Calculated properties

Sr3CaPd (Cm) / DFT (r2SCAN) / shear modulus 9.2 GPa / Young's modulus 23.4 GPa / Poisson ratio 0.28 / density 3.33 g/cm³ / hydrostatic bulk modulus 16.6 GPa / universal anisotropy index 1.3
Fe4AgAl5 (P4/mmm) / DFT (r2SCAN) / shear modulus 80.5 GPa / Young's modulus 197 GPa / Poisson ratio 0.22 / density 5.95 g/cm³ / hydrostatic bulk modulus 117 GPa / universal anisotropy index 0.85
Sr3Ta4O12F2 (R-3m) / DFT (r2SCAN) / shear modulus 97.8 GPa / Young's modulus 240 GPa / Poisson ratio 0.22 / density 6.86 g/cm³ / hydrostatic bulk modulus 145 GPa / universal anisotropy index 0.14
NaSr3PdO6 (R-3c) / DFT (r2SCAN) / shear modulus 54.0 GPa / Young's modulus 138 GPa / Poisson ratio 0.28 / density 5.29 g/cm³ / hydrostatic bulk modulus 103 GPa / universal anisotropy index 0.05
Ba2Mg6Zn (C2/m) / DFT (r2SCAN) / shear modulus 11.7 GPa / Young's modulus 30.6 GPa / Poisson ratio 0.30 / density 3.03 g/cm³ / hydrostatic bulk modulus 25.8 GPa / universal anisotropy index 0.73
Ba3Mg7Zn2 (R-3m) / DFT (r2SCAN) / shear modulus 8.9 GPa / Young's modulus 24.1 GPa / Poisson ratio 0.35 / density 3.33 g/cm³ / hydrostatic bulk modulus 26.8 GPa / universal anisotropy index 7.7
Sc5Ru4Cu (P4/mmm) / DFT (r2SCAN) / shear modulus 57.3 GPa / Young's modulus 151 GPa / Poisson ratio 0.31 / density 7.00 g/cm³ / hydrostatic bulk modulus 135 GPa / universal anisotropy index 0.41
V2SiO5 (Fddd) / r2SCAN+U / shear modulus 73.0 GPa / Young's modulus 195 GPa / Poisson ratio 0.34 / density 3.88 g/cm³ / hydrostatic bulk modulus 195 GPa / universal anisotropy index 0.50